First-principles data

According to r²SCAN+U, Li2MnGeO4 [Pmn21] has a mean Bader charge (Li) of 0.89 e, a mean Bader charge (Mn) of 1.48 e, a mean Bader charge (Ge) of 2.42 e and a mean Bader charge (O) of -1.42 e.